Simulation summary

## Fe₅HfS₆ (space group P-31m, #162)
rSCAN results
remark: not the ground state; doubtful: the run may have ended in a false, metastable or unconverged electronic or spin state
net moment: 1.04 μB per atom

## Cu₃Ag₂Ta (space group P4mm, #99), under 16 GPa
r2SCAN results
lowest optical phonon at the zone centre (negative if imaginary): 87.61 cm⁻¹

## HgMg₅S₂Se₂Te₂ (space group P1, #1)
r²SCANh results
calculated smallest direct gap: 2.407 eV

## GaLaOS₂ (space group Pbcm, #57)
r2SCAN results
static permittivity: 22.4